intermetallic V4Mo3Ir (P4/mmm)
functional: r²SCAN
R(450 nm): 58 %
R(550 nm): 59 %
R(633 nm): 61 %
R(650 nm): 62 %

intermetallic LaPd6In6 (Immm)
functional: r²SCAN
R(450 nm): 52 %
R(550 nm): 60 %
R(633 nm): 60 %
R(650 nm): 59 %

FrGaGe (P-6m2)
functional: r²SCAN
R(450 nm): 36 %
R(550 nm): 29 %
R(633 nm): 29 %
R(650 nm): 29 %

barium platinum phosphide BaPtP2 (P2/m)
functional: r²SCAN
R(450 nm): 39 %
R(550 nm): 38 %
R(633 nm): 45 %
R(650 nm): 46 %

H2Te2Ti (C2/m)
functional: r2SCAN+rVV10
R(450 nm): 27 %
R(550 nm): 28 %
R(633 nm): 20 %
R(650 nm): 20 %

intermetallic La2Cu3AuAl4 (P-4m2)
functional: r²SCAN
R(450 nm): 51 %
R(550 nm): 52 %
R(633 nm): 50 %
R(650 nm): 52 %

ScHfPtZn (F-43m)
functional: r²SCAN
R(450 nm): 34 %
R(550 nm): 32 %
R(633 nm): 47 %
R(650 nm): 50 %

CoNi4Zn5 (P4/mmm)
functional: r²SCAN
R(450 nm): 44 %
R(550 nm): 55 %
R(633 nm): 61 %
R(650 nm): 62 %